First-principles data

compound; space group; case; functional; remark; result
barium iodate; C2/c; -; DFT-r2SCAN; -; "reaction energy for O2 evolution 1.33 eV per molecule; first-step weight loss due to O2 release 11.8 %"
Sr4Fe4O11; Cmmm; -; r²SCAN+U; -; "reaction energy for O2 evolution 1.58 eV per molecule; first-step weight loss due to O2 release 2.1 %"
β-tellurium trioxide; -; species: O2; r²SCAN+rVV10; -; "reaction energy for O2 evolution 1.31 eV per molecule; first-step weight loss due to O2 release 6.8 %"
Ba2LuBiO6; R-3; -; DFT-r2SCAN; -; "reaction energy for O2 evolution 4.02 eV per molecule; first-step weight loss due to O2 release 2.1 %"
double perovskite Ba2ScTaO6; -; -; DFT-r2SCAN; -; "reaction energy for O2 evolution 11.16 eV per molecule; first-step weight loss due to O2 release 10.1 %"
Na3BiCdO5; P-1; -; DFT-r2SCAN; -; "reaction energy for O2 evolution 2.60 eV per molecule; first-step weight loss due to O2 release 1.7 %"
CsKO2; P-62m; -; DFT-r2SCAN; the crystal is unstable; reaction energy for O2 evolution 1.86 eV per molecule
Sr2NdBiO6; P2_1/c; -; DFT-r2SCAN; -; "reaction energy for O2 evolution 2.51 eV per molecule; first-step weight loss due to O2 release 2.6 %"
Na4FeO5; P-1; -; r²SCAN+U; the crystal is unstable; reaction energy for O2 evolution -0.19 eV per molecule
LiTlCa2O4; I4/mmm; -; a search for the first decomposition (r²SCAN), in part estimated by learned potentials; the crystal is unstable; reaction energy for O2 evolution 1.67 eV per molecule
4H-barium rhodate; -; -; DFT-r2SCAN; the crystal is unstable; reaction energy for O2 evolution 1.84 eV per molecule
Na2RhO3; C2/m; -; DFT-r2SCAN; -; "reaction energy for O2 evolution 4.06 eV per molecule; first-step weight loss due to O2 release 4.1 %"
sodium chromate; Cmcm; -; DFT-r2SCAN; -; "reaction energy for O2 evolution 3.89 eV per molecule; first-step weight loss due to O2 release 9.9 %"
LiCuPO4; I-4; -; vdW-DF3-opt2; the crystal is unstable; reaction energy for O2 evolution 1.20 eV per molecule
Ba2ScPuO6; Fm-3m; -; DFT-r2SCAN; -; "reaction energy for O2 evolution 6.13 eV per molecule; first-step weight loss due to O2 release 1.2 %"
Ba2ScPaO6; Fm-3m; -; DFT-r2SCAN; -; "reaction energy for O2 evolution 11.91 eV per molecule; first-step weight loss due to O2 release 11.1 %"
RbNaO2; Pmmn; -; DFT-r2SCAN; the crystal is unstable; reaction energy for O2 evolution 1.16 eV per molecule
TlLaO3; P2_1/m; -; DFT-r2SCAN; the crystal is unstable; reaction energy for O2 evolution 0.90 eV per molecule
LiTlCaO3; Imm2; -; a search for the first decomposition (r²SCAN), in part estimated by learned potentials; the crystal is unstable; reaction energy for O2 evolution 1.35 eV per molecule
Sr5Au2O8; I4/mmm; -; DFT-r2SCAN; the crystal is unstable; reaction energy for O2 evolution 0.89 eV per molecule